First-principles data

With r2SCAN ΔSCF on HSE06 geometries, we obtain for an N atom (bonded to 3 Si at 1.72 to 1.80 Å; 1.1 Å into the amorphous Si3N4 from the interface) in a stack of Si<sub>3</sub>N<sub>4</sub> on (1-100) GaN (remark: atoms' shifts narrowly missed their lab check; one small model of the interface; includes this model's interface dipole) a core-level N 1s binding-energy shift (relative to the mean line inside the GaN) of -0.81 eV.
With harmonic transition-state theory on RPBE//rev-vdW-DF2, we obtain for the reaction Rh(Cp)* + O* → Rh* + cyclo[CH(O)CHCHCHCH]* on Rh(211) (remark: the saddle is only one stage's, and another may be higher; a much lower path may exist; DFT didn't follow the whole path) a log10 of the forward rate constant in s⁻¹ (200 °C, per site at unit coverages) of -12.5, a log10 of the forward rate constant in s⁻¹ (300 °C, per site at unit coverages) of -8.0, a log10 of the forward rate constant in s⁻¹ (400 °C, per site at unit coverages) of -4.9 and a log10 of the backward rate constant in s⁻¹ (300 °C, per site at unit coverages) of 2.2.
With GGA-PBEsol, we obtain for wurtzite Al0.67Sc0.33N with Ga on 16.7% of the cation sites ((0001) film at +2% biaxial strain, one quasi-random Al24Sc16Ga8N48 cell, lowest unconstrained path found for polarization reversal in 48 formula units) (remark: not checked against measurements) a switching barrier of 57.8 meV per formula unit.
Calculations on a C atom (bonded to H and 2 N) of intact adsorbed imidazole on bare TiN(100) (coverage 0.86 per nm²) with r2SCAN on r2SCAN+rVV10 geometries (remark: the hole is probably overscreened in this small cell) yield a Bader charge of C (with the core hole, counting its charge) of -0.31 e and an adsorbate's gain of Bader electrons with the core hole (which overstates the charge transfer) of 0.99.
With DD-PBE0, we obtain for the molecular O<sub>2</sub> interstitial defect in amorphous InGaO (In/Ga = 1/5) (cavity-adjacent position occupied in the 0 charge state by spin-triplet O<sub>2</sub>, both O atoms uncoordinated by metal) (remark: a learned potential made the glass; not checked against measurements, and a related check on crystals missed; one site in one model; includes a lasting rearrangement of the glass) an effective correlation energy U of 0.34 eV.
With rev-vdW-DF2, we obtain for atomic H adsorbed on Al-terminated θ-CuAl2(001) precovered with 9.6 Cl per nm² (in-plane cell area 1.46 nm²) (remark: this method missed its lab check on clean surfaces; the surface itself rearranges; the layer has a lower arrangement that the search missed; may include a further rebuilding of the surface) a formation energy (against H2(g)) of -0.26 eV and a change in adsorption energy from the clean surface (positive if weaker) of -0.16 eV.
Calculations on non-polar orthorhombic (Pbcn) Hf0.5Zr0.5O2 with Ce on 6.25% of the cation sites (clamped to the polar phase's (111) plane at +2% biaxial strain, in its own lowest orientation, one quasi-random Hf15Zr15Ce2O64 cell) with r2SCAN+rVV10 (remark: not checked against measurements) yield a shortest edge of the pseudocubic cell of 5.067 Å, a middle edge of the pseudocubic cell of 5.217 Å and a longest edge of the pseudocubic cell of 5.526 Å.
With GGA-PBEsol, we obtain for Ir-Al divacancy in IrAl [Pm-3m] (remark: the same calculation in r2SCAN missed its lab check on diffusion in compounds; pairs of vacancies form at almost no cost in this crystal) an effective formation energy (stoichiometric crystal at 300 °C) of 0.65 eV.